DFT results

DFT (r2SCAN) predicts that the (01-1) surface of K3Se5 (space group #1) has a surface energy of 0.16 J/m².

Boltzmann equation in r²SCAN+rVV10 predicts that BiS6Sb3 (space group #11) has a mean width of the phonons, as a share of their frequency, at 300 K by the Boltzmann equation in r2SCAN of 9.28 %.